monoclinic SrRh2Ge4 (Pm) / DFT (r2SCAN) / volume 20 Å³/atom
monoclinic Cm2ZrO5 (C2/c) / DFT (r2SCAN) / density 9.51 g/cm³ / energy above competing phases 38 meV/atom / cohesive energy 7.01 eV/atom
trigonal LiPaUO6 (P321) / DD-r2SCANH with spin-orbit coupling / excess of the least direct gap over the band gap by DD-r2SCANH 0.04 eV
monoclinic SrZnSb3 (P21/m) / DFT (r2SCAN) / net moment 0.0 μB/atom
rhombohedral yttria (Y2O3) (R3) / DFT (r2SCAN) / energy of formation -3.6 eV/atom; vs observed: Y2O3 (C): formation enthalpy = -1905.3 kJ/mol (298 K)
monoclinic NbWS5 (P21/m) / r2SCAN+rVV10 / energy of formation -0.9 eV/atom
TaMn2Fe6 (Imm2), (130) surface / DFT (r2SCAN) / surface energy 2.4 J/m2
La20Mn8AgC12Sb7 (Fm-3m) / DFT (r2SCAN) / energy of formation -0.7 eV/atom